Formula; System; Method; Shortest Si–Cl bond length (central atom to ligand) [Å]; Maximum Si–Cl distance (central atom to ligand) [Å]; Shortest Si–O bond length (central atom to ligand) [Å]; Maximum Si–O distance (central atom to ligand) [Å]; Smallest Cl–Si–Cl bond angle [°]; Largest Cl–Si–Cl bond angle [°]
gaseous SiCl3(hfac)⁻; doublet, anion of: trichloro(hexafluoroacetylacetonato)silane; ωB97X-D3(BJ); 2.097; 2.176; 1.696; 1.778; 90; 121